First-principles data

According to r2SCAN meta-GGA, TiAlNb2O8 (C222) has a mean density of states in a window of roughly ±0.4 eV centred on E<sub>F</sub> of 0.510 states/eV per atom, a max. Γ phonon freq. (computed cell) of 792.1 cm-1 and an excess enthalpy over a mechanical mixture of I-4m2 TiNbO<sub>4</sub> and I-4m2 AlNbO<sub>4</sub> of -8.202 meV/atom.
According to r2SCAN meta-GGA, PdPtNi2Te8 (C2/m) has a mean density of states in a window of roughly ±0.4 eV centred on E<sub>F</sub> of 0.478 states/eV per atom.
At the DFT (PBEsol) level, Sc8Zr2ZnHg (I4/mmm) (-2% uniaxial strain along [110]) shows a mean density of states in a window of roughly ±0.4 eV centred on E<sub>F</sub> of 1.338 states/eV per atom, an energy relative to the unstrained structure of 2.261 meV/atom and a uniaxial stress (+ tensile, − compressive) of -1.699 GPa.
At the DFT-LDA level, Mo<sub>2</sub>S<sub>5</sub>Se<sub>3</sub>Ti<sub>2</sub> (#156) ([11-20]–[1-100] shear strain: +2.25%) shows a mean density of states in a window of roughly ±0.4 eV centred on E<sub>F</sub> of 0.296 states/eV per atom, an energy relative to the unstrained structure of 1.640 meV/atom and a shear stress component of 1.250 GPa.
According to PBEsol+D3(BJ), Mg6Ga3Si2Ge (C2) (-0.8% biaxial strain in the (001) plane) has a mean density of states in a window of roughly ±0.4 eV centred on E<sub>F</sub> of 0.225 states/eV per atom.
At the r2SCAN meta-GGA level, C<sub>6</sub>NbTa<sub>4</sub>Ti (#156) shows a mean density of states in a window of roughly ±0.4 eV centred on E<sub>F</sub> of 0.305 states/eV per atom.
According to DFT (PBEsol), indium monoantimonide-IV (#63) (-1.2% axial strain in the [001] direction) has a mean density of states in a window of roughly ±0.4 eV centred on E<sub>F</sub> of 0.381 states/eV per atom, an energy relative to the unstrained structure of 0.811 meV/atom and a uniaxial stress (+ tensile, − compressive) of -0.619 GPa.
According to optPBE-vdW, C<sub>4</sub>LaY (#65) has a mean density of states in a window of roughly ±0.4 eV centred on E<sub>F</sub> of 0.324 states/eV per atom and a max. Γ phonon freq. (computed cell) of 1654 cm-1.
At the DFT-LDA level, Ge (Cmmm) shows a mean density of states in a window of roughly ±0.4 eV centred on E<sub>F</sub> of 0.388 states/eV per atom and a max. Γ phonon freq. (computed cell) of 164.4 cm-1.
At the HSE06 hybrid DFT level, GaSnY<sub>6</sub>Zn<sub>4</sub> (#12) shows a mean density of states in a window of roughly ±0.4 eV centred on E<sub>F</sub> of 0.472 states/eV per atom.
At the DFT-LDA level, AuSn (#10) shows a mean density of states in a window of roughly ±0.4 eV centred on E<sub>F</sub> of 0.404 states/eV per atom.
At the vdW-DF-cx level, N<sub>6</sub>Ti<sub>2</sub>VZr<sub>3</sub> (#164) shows a mean density of states in a window of roughly ±0.4 eV centred on E<sub>F</sub> of 0.487 states/eV per atom.
At the r2SCAN+SOC level, In<sub>4</sub>LuS<sub>8</sub>Sc (#12) (-2% (010) biaxial strain) shows a mean density of states in a window of roughly ±0.4 eV centred on E<sub>F</sub> of 0.383 states/eV per atom, an energy relative to the unstrained structure of 4.137 meV/atom and a half-trace of the in-plane stress tensor (compression negative) of -1.347 GPa.
According to DFT (PBEsol), Ag<sub>6</sub>AlCa<sub>2</sub>Ga<sub>3</sub> (#187) has a mean density of states in a window of roughly ±0.4 eV centred on E<sub>F</sub> of 0.386 states/eV per atom.
According to optB86b-vdW, SnZn<sub>2</sub>Zr<sub>3</sub> (#123) has a mean density of states in a window of roughly ±0.4 eV centred on E<sub>F</sub> of 0.789 states/eV per atom.
According to r2SCAN meta-GGA, NiSi<sub>3</sub>Sr (#42) has a mean density of states in a window of roughly ±0.4 eV centred on E<sub>F</sub> of 0.293 states/eV per atom.
At the HSE06 hybrid DFT level, S<sub>5</sub>Te<sub>3</sub>Ti<sub>4</sub> (#156) shows a mean density of states in a window of roughly ±0.4 eV centred on E<sub>F</sub> of 0.341 states/eV per atom.
At the r2SCAN meta-GGA level, Ir5RhSi4 (C2/m) shows a mean density of states in a window of roughly ±0.4 eV centred on E<sub>F</sub> of 0.207 states/eV per atom, a max. Γ phonon freq. (computed cell) of 465.5 cm-1 and an excess enthalpy over a mechanical mixture of P-3m1 Ir<sub>3</sub>Si<sub>2</sub> and P-3m1 Rh<sub>3</sub>Si<sub>2</sub> of -5.509 meV/atom.
At the r2SCAN meta-GGA level, CaNi2P2 (I4/mmm) shows a mean density of states in a window of roughly ±0.4 eV centred on E<sub>F</sub> of 0.486 states/eV per atom.
According to r2SCAN+SOC, Hf<sub>7</sub>N<sub>4</sub>Ti (#44) has a mean density of states in a window of roughly ±0.4 eV centred on E<sub>F</sub> of 0.394 states/eV per atom.
According to HSE06 hybrid DFT, CN<sub>5</sub>Y<sub>4</sub>Zr<sub>2</sub> (#12) has a mean density of states in a window of roughly ±0.4 eV centred on E<sub>F</sub> of 0.125 states/eV per atom and an excess enthalpy over a mechanical mixture of P-3m1 Y<sub>2</sub>ZrN<sub>3</sub> and P-3m1 Y<sub>2</sub>ZrC<sub>3</sub> of -13.38 meV/atom.
According to r2SCAN-L, Pt4Pd3Au5 (Cm) has a mean density of states in a window of roughly ±0.4 eV centred on E<sub>F</sub> of 0.904 states/eV per atom.
According to LAK, ScRu6P4 (P-6m2) has a mean density of states in a window of roughly ±0.4 eV centred on E<sub>F</sub> of 0.433 states/eV per atom.
At the r2SCAN+SOC level, Mo<sub>2</sub>Ru<sub>4</sub>Si<sub>3</sub>Ti<sub>3</sub> (#139) shows a mean density of states in a window of roughly ±0.4 eV centred on E<sub>F</sub> of 0.506 states/eV per atom and an excess enthalpy over a mechanical mixture of P4/mmm Ti<sub>3</sub>MoRu<sub>2</sub> and P4/mmm Si<sub>3</sub>MoRu<sub>2</sub> of -174.6 meV/atom.